Computed values

formula & space group & system & functional & mean outward shift of the defect site's first shell of neighbours [Å] & largest shift of a host atom [Å] \\
\hline
Hf1 Mo4 Sc1 & F$\bar{4}$3m & neutral molybdenum on the hafnium site, cell size N$_{atoms}$ = 24 & DFT (r2SCAN) & -0.020 & 0.023 \\
Hg1 S3 Se3 Zn5 & Pm & neutral vacant selenium site (site 2 of 3), cell size N$_{atoms}$ = 24 & DFT (r2SCAN) & -0.244 & 0.676 \\